DFT results

| Crystal | Case | Functional | Remark | Result |
|---|---|---|---|---|
| otherwise clean InN(10-10) surface | reaction CH3* + H* → CH2* + H2(g) (elimination from an adsorbed fragment; the group's H leaves with the other site's H, and its C atom bonds to that site) at two bonded surface atoms (In-CH3 and N-H), 1.61 nm² slab cell | transition-state theory on r2SCAN+rVV10 | not checked against measurements; other bonds change too | decadic logarithm of the kinetic constant for passing over the barrier, k in s⁻¹, at 400 °C -12.4; decadic logarithm of the kinetic constant for passing over the barrier, k in s⁻¹, at 550 °C -7.6; decadic logarithm of the kinetic constant for passing over the barrier, k in s⁻¹, at 700 °C -4.3 |
| OH-terminated α-cristobalite SiO2(101) with 4.9 OH nm⁻² as single silanols | reaction O-SiCl3* + N2H4 → O-SiCl2(NHNH2)* + HCl (co-reactant's ligand exchange; following O-H* + SiCl4 → O-SiCl3* + HCl; the grafted Si is bonded to one O of the surface), periodic cell with a 1.63 nm² cross section | transition-state theory on HSE06-D3(BJ)//r2SCAN+rVV10 with a ωB97M-V cluster correction | r2SCAN+rVV10 missed its lab check on barriers; a lower path may exist; the products lie above the transition state | log10(k/s⁻¹) from the adsorbed state at 400 °C 6.7 |
| Ge(111) with a monolayer of H (one on each outermost Ge atom) | etch step (*Ge)GeF3 + HF(g) + H2O(g) → *GeH + GeF4(g) + H2O(g) (HF breaking the last Ge-Ge back bond, with H2O as the proton's relay; once the site has reacted with 2 HF), periodic slab with a lateral area of 1.25 nm² | transition-state theory on HSE06-D3(BJ)//r2SCAN+rVV10 with a ωB97M-V cluster correction | r2SCAN+rVV10 missed its lab check on barriers; a barrierless path may exist; a lower path may exist; other bonds change too | log10(k/s⁻¹) for barrier crossing from the adsorbed state at 25 °C -25.3; log10(k/s⁻¹) for barrier crossing from the adsorbed state at 250 °C -9.5; log10(k/s⁻¹) for barrier crossing from the adsorbed state at 600 °C -1.0 |
| 2×1 reconstruction of the clean Si(001) surface | reaction GeH3Cl(g) → GeH3* + Cl* (dissociative adsorption; the two halves go to facing atoms of two dimer rows) at whichever two nearby dimer atoms give the lowest path (bare Si and bare Si), 2.36 nm² slab cell | transition-state theory on r2SCAN+rVV10 | this method missed its lab check on barriers; a state with two lone dangling bonds may have a lower, spin-polarized form; the saddle may be that of another motion | log10(k/s⁻¹) from the adsorbed state at 400 °C 11.2; log10(k/s⁻¹) from the adsorbed state at 600 °C 11.4; log10(k/s⁻¹) from the adsorbed state at 800 °C 11.5; log10(k/s⁻¹) from the adsorbed state at 1000 °C 11.6 |
| Ta(110) with 0.8×10¹⁴ cm⁻² Br adsorbed on the terrace | etch step *TaBr + *Br → TaBr2(g) (the Ta is an adatom, and takes Br from the terrace), lateral cell area of 1.23 nm² | transition-state theory on r2SCAN+rVV10 | not checked against measurements; the products lie above the transition state | decimal logarithm of the rate constant for surmounting the barrier (s⁻¹) at T = 25 °C 0.9; decimal logarithm of the rate constant for surmounting the barrier (s⁻¹) at T = 250 °C 5.9; decimal logarithm of the rate constant for surmounting the barrier (s⁻¹) at T = 600 °C 8.5 |
| β-Si3N4(0001) with respective NH2 and NH surface densities of 6.0 and 6.0 nm⁻² | reaction N-H* + GeMe4 → N-GeMe3* + CH4 (first ligand exchange), periodic cell with a 1.50 nm² cross section | transition-state theory on r2SCAN+rVV10 | this method missed its lab check on barriers | log10(k/s⁻¹) from the adsorbed state at 100 °C -19.8; log10(k/s⁻¹) from the adsorbed state at 200 °C -13.0; log10(k/s⁻¹) from the adsorbed state at 300 °C -8.6; log10(k/s⁻¹) from the adsorbed state at 400 °C -5.5 |
| clean (10-10) surface of GaN strained in-plane by +1.5% | reaction NH3(g) → NH2* + H* (dissociative adsorption; NH2 goes to the Ga atom and H to the N atom) at two bonded surface atoms (bare Ga and bare N), 1.35 nm² slab cell | transition-state theory on RPBE//r2SCAN+rVV10 | r2SCAN+rVV10 missed its lab check on barriers | log10(k/s⁻¹) from the adsorbed state at 700 °C 9.8; log10(k/s⁻¹) from the adsorbed state at 900 °C 10.4; log10(k/s⁻¹) from the adsorbed state at 1100 °C 10.8 |
| AlN(10-10) with every surface Al capped by one NH2 and every surface N by one H | reaction N-H* + Ti(NMe2)4 → N-Ti(NMe2)3* + HNMe2 (first ligand exchange), periodic cell with a 0.93 nm² cross section | transition-state theory on rev-vdW-DF2//r2SCAN+rVV10 | r2SCAN+rVV10 missed its lab check on barriers; other bonds change too; the products lie above the transition state | log10(k/s⁻¹) from the adsorbed state at 100 °C 4.0; log10(k/s⁻¹) from the adsorbed state at 200 °C 5.6; log10(k/s⁻¹) from the adsorbed state at 300 °C 6.6; log10(k/s⁻¹) from the adsorbed state at 400 °C 7.3 |